Task: estimate the PBE result for Y2Ni3PCl in R3m (-1% uniaxial strain along [0001]).
Answer: cell volume per atom 18 Å³/atom

Task: estimate the PBE+D3(BJ) result for In$_{4}$P$_{3}$Cl$_{3}$ in P$\bar{1}$ (+1% biaxial strain in the (001) plane).
Answer: cell volume per atom 25 Å³/atom

Q: What does PET-OMAD-S (machine-learned potential) give for Ga$_{2}$PAs in Cm (+1.5% biaxial strain in the (001) plane)?
A: The cell volume per atom is 22 Å³/atom.

Task: estimate the vdW-DF result for Pt$_{3}$CaO$_{6}$ in Cmmm.
Answer: cell volume per atom 13 Å³/atom